Simulation summary

rutile TiO2 with 2 La for Ti and 1 O vacancy in 8 formula units, lowest arrangement found, stress-free, space group P1, the ideal rutile cell's axes a ≤ b
functional: LDA
remark: not checked against measurements; the rutile cell is probably only metastable; the rutile cell is partly reconstructed
unit-cell edge length a: 4.974 Å
b-axis lattice constant: 5.042 Å
unit cell parameter c: 3.060 Å
V per formula unit: 37.31 Å³
maximum deviation from 90° of the angles between lattice vectors: 12.3 °

H$_2$O$_2$ adsorbed on the chlorine-terminated Si$_{0.5}$Ge$_{0.5}$(100) surface with a (2×1) dimer reconstruction and a single Cl on each dimer atom, adsorbed without dissociation, 0.82/nm²
functional: r2SCAN+rVV10
remark: one random arrangement of the alloy; at best metastable, as a reacted form is lower in r2SCAN+rVV10
shortest O-H···Cl hydrogen bond length, from adsorbate H to acceptor Cl: 2.30 Å
largest Δd(O-H) on adsorption: 0.016 Å
largest change in O–O bond distance upon adsorption: -0.005 Å

α-CaF$_2$, H at an interstitial site, minimum-energy geometry along the jump path
functional: r²SCAN
remark: not checked against measurements
relaxation volume of the defect with charge +1, electron chemical potential at the VBM: 6.5 Å³
relaxation volume in charge state +1 with the Fermi level at the conduction band minimum: 17.2 Å³

zinc adatom on cobalt (0001)
functional: RPBE
shortest adatom–Co bond length at the global-minimum site: 2.51 Å
Δz from the clean surface's topmost atom, at the most stable binding site: 2.05 Å
Bader partial charge at the energetically preferred site: 0.16 e
magnitude of the Hirshfeld atomic spin population N↑ − N↓ of the adatom at the minimum-energy site: 0.03 μB
relative energy of the hcp site with respect to the fcc site: 0.025 eV

α-cristobalite SiO2(101) with 4.9 single silanols per nm², reaction O-AlMe(OiPr)* + O3 → O-Al(OiPr)(OOOMe)* (oxidant's insertion; following O-H* + AlMe2(OiPr) → O-AlMe(OiPr)* + CH4; the grafted Al is bonded to one O and one OH of the surface), 1.63 nm² cell
functional: HSE06-D3(BJ)//r2SCAN+rVV10
remark: not checked against measurements; a barrierless path may exist; a lower path may exist; one determinant describes ozone poorly
forward reaction barrier from the adsorbed state: 0.14 eV
TS energy vs. separated reactants: 0.01 eV
reverse reaction barrier: 3.38 eV
energetic span δE, max(E$_j$ − E$_i$) with state j after state i: 0.14 eV

perovskite-type SrTiO$_3$ in which barium replaces 6 of the strontium atoms in 8 formula units, one quasi-random cell, stress-free, space group Cm, pseudocubic axes a ≤ b ≤ c, single domain at 0 K and fixed strain
functional: LDA
remark: the same calculation in r2SCAN+rVV10 missed its lab check; functionals disagree over twofold along one direction; the cell is polar, so this may be a frozen ferroelectric's response; omits the quantum motion that keeps real SrTiO3 non-polar
static relative permittivity ε$_r$ (lowest principal value): 81.1
intermediate principal static relative permittivity: 152
static dielectric constant κ along the highest-permittivity principal axis: 218

the gas-phase dissociative electron attachment e⁻ + MoCl3(PMe3)2 → MoCl3(PMe3)⁻ + PMe3
functional: r2SCAN-D4//ωB97X-D3(BJ)
remark: not checked against measurements
thermodynamic energy threshold E$_{thr}$ at 0 K: -0.55 eV

alpha-AlF$_3$(11$\bar{2}$0), 1.39 nm² surface cell
functional: HSE06-D3(BJ)//r2SCAN+rVV10
highest occupied energy level of the slab with respect to vacuum: -11.74 eV
E$_{CBM}$ − E$_{vac}$ of the slab: -3.20 eV

low-density amorphous InGaZnO$_4$ (5.24 g/cm³), O atom (bonded to 1 In and 2 Ga; 3.54 Å from the defect) at an O vacancy holding one H (charge +1; as H on metal; the missing O was bonded to 2 In, 1 Ga and 1 Zn; nearest metals Ga at 1.8 Å, Zn at 2.0 Å, In at 2.5 Å, In at 3.1 Å and In at 3.7 Å)
functional: r²SCAN
remark: such values missed their lab check; a learned potential made the glass
¹⁷O NMR quadrupolar coupling parameter C_Q: 5.49 MHz
EFG tensor asymmetry: 0.08

lone Ag atom on a substrate-free h-BN monolayer having a single vacancy at an N site, adsorbed from above
functional: r2SCAN+rVV10
remark: this method missed its lab check
height relative to the layer mid-plane (negative below): 2.09 Å

amorphous mixed oxide of indium, gallium and zinc in the atomic proportions 2:1:3, H atom (of a hydroxyl; nearest O at 0.974 and 2.93 Å; its O has Zn at 2.23 Å (which has 4 O), Zn at 2.28 Å (5 O), In at 2.35 Å (6 O), In at 2.44 Å (6 O)) at interstitial H (charge -1; as a hydroxyl; nearest metals Zn at 2.5 Å, Zn at 2.6 Å, In at 2.7 Å, In at 2.9 Å and Zn at 2.9 Å)
functional: r²SCAN
remark: such values missed their lab check, which had only other elements; a learned potential made the glass; it may ionize in a larger cell; metals trap two of the electrons, and in HSE06 such forms are almost never as stable as charge +1
electric quadrupole coupling constant C_Q of the ²H nucleus: 0.283 MHz
EFG tensor asymmetry: 0.02

gaseous Sb(OEt)3, name: triethoxoantimony
functional: ωB97M-V without VV10//ωB97X-D3(BJ)
remark: not checked against measurements
rotationally averaged electronic polarisability in the static limit: 18.9 Å³

the gas-phase ion-pair formation e⁻ + Ir(acac)(C4H6) → Ir(C4H6)⁺ + acac⁻ + e⁻, acac: acetylacetonato, ligand: butadiene
functional: r2SCAN-D4//ωB97X-D3(BJ)
remark: not checked against measurements
thermodynamic energy threshold E$_{thr}$ at 0 K: 8.86 eV

unpassivated W(110) surface, reaction OMe* + H* → MeOH (ligand's removal by adsorbed hydrogen; following MeOH → OMe* + H*), 1.13 nm² surface cell
functional: r2SCAN+rVV10
remark: not checked against measurements
E$_{act}$: 1.96 eV
ΔE‡_rev (adsorbed products): 0.20 eV
overall energy barrier including desorption (largest rise from any state to a later one): 2.69 eV

m-HfO$_2$, complex of a substitutional Sn impurity at the Hf site and a substitutional C impurity at the O site, charge +2, at a 3-fold site of O, C1 symmetry, local vibrational mode: the highest of 3
functional: PBEsol at r2SCAN's lattice
remark: its lab check passed, but had no case like this
mode frequency (harmonic): 1080 cm^-1

Gd-doped wurtzite Al$_{0.75}$Sc$_{0.25}$N with Gd on 2.08% of cation sites, unstressed single-domain crystal, disorder represented by a single Al$_{35}$Sc$_{12}$GdN$_{48}$ quasirandom cell
functional: r²SCAN
remark: the same calculation in r2SCAN+rVV10 missed its lab check
piezoelectric coefficient d$_{33}$: 13.9 pm/V
piezoelectric coefficient d$_{31}$: -5.2 pm/V
piezoelectric coefficient d$_{15}$: -2.8 pm/V
effective thin-film piezoelectric constant d33,f, clamped in plane, along c: 8.58 pm/V

the reaction C2H6* → 2 CH3* on Si-terminated HfSi(210) (axes b < c < a)
functional: r2SCAN+rVV10//rev-vdW-DF2
remark: not checked against measurements
reaction energy E$_{rxn}$, non-interacting separate adsorbates: 0.68 eV

F solute at the Σ5(210)[001] STGB in fcc Ir, Γ = 1/0.83 atoms/nm²
functional: GGA-PBEsol
remark: the same calculation in r2SCAN missed its lab check
impurity segregation energy from substitutional solution in bulk iridium, energetically most favourable site (negative if bound): -1.43 eV

polar orthorhombic (Pca21) HfO2 with Ga on 12.5% of the cation sites and Ta on 12.5% of the cation sites, stress-free, one quasi-random Hf24Ga4Ta4O64 cell, single domain, axis 1 the long one and 3 along the polarization as counted from fluorite
functional: GGA-PBEsol
remark: not checked against measurements; functionals disagree widely
piezoelectric tensor component e$_{33}$: -1.72 C/m2

amorphous mixed oxide of indium, gallium and zinc in the atomic proportions 2:2:1, O atom (bonded to 3 In and 1 Zn; 3.77 Å from the defect) at interstitial H (charge -1; as H on metal; nearest metals Ga at 1.8 Å, Zn at 1.9 Å, In at 2.0 Å, Ga at 3.3 Å and Zn at 3.7 Å)
functional: LAK on r2SCAN geometries
remark: such values missed their lab check; a learned potential made the glass; usually not the lowest form at this charge
¹⁷O NMR quadrupolar coupling parameter C_Q: 2.20 MHz

decomposition PF$_3$* → PF$_2$* + F* over Si-terminated PtSi(011), indexed with b < a < c
functional: r2SCAN+rVV10//rev-vdW-DF2
remark: the same calculation in rev-vdW-DF2 missed its lab check
activation energy from the adsorbed reactant: 0.92 eV
E$_a$,app (from the gas-phase reactant): 0.21 eV

dissociation of adsorbed cyclo[C(CH$_2$CH$_3$)(O)CHCCHCH] into cyclo[C(CH$_2$CH$_3$)(O)CCCHCH]* and H* on Rh(211)
functional: rev-vdW-DF2
remark: this method missed its lab check
activation energy from the adsorbed reactant: 0.52 eV

Zr-on-Ti substitution at the (101) wall between head-to-tail 90° domains in tetragonal PbTiO$_3$, charge: 0, defect position (nonpolar parent cell): (0.5, 0.5, 0.5), domain-wall area per defect: 89 Å²
functional: r2SCAN+rVV10
remark: not checked against measurements
domain-wall binding energy of the defect (positive = bound): 0.119 eV
magnitude of the defect energy difference between the two domains: 0.000 eV

cyclo-C(CH$_2$)CHCHCHCH_ads at the Al/Sc-terminated Al$_3$Sc(111) surface
functional: r2SCAN+rVV10//rev-vdW-DF2
remark: the same calculation in rev-vdW-DF2 missed its lab check
energy of adsorption (negative = exothermic): -2.62 eV
formation energy relative to CH$_4$(g) and H$_2$(g): 6.22 eV